| Crystal | Symmetry | System | Method | Total energy per atom referenced to the zinc-blende (B3) structure [meV/atom] |
|---|---|---|---|---|
| wurtzite gallium phosphide | P6₃mc, No. 186 | - | GFN1-xTB (tight binding) | 7.70 |
| boron phosphide | P6₃/mmc, No. 194 | - | PBE+D2 | 469.1 |
| 6H-silicon carbide | - | starting from P63mc structure 2 | GGA-PBE | -0.56 |